{"formula": "CsIrK2O4", "sg": "I4/mmm, #139", "case": "Mössbauer signal from 193Ir nuclei", "xc": "r2SCAN meta-GGA", "Ir isomer shift δ (vs. Ir metal) [mm/s]": 2.91}
{"formula": "CoCr2Se4", "sg": "Fd-3m", "xc": "r2SCAN meta-GGA", "(Vxx − Vyy)/Vzz at the Se site": 0.00}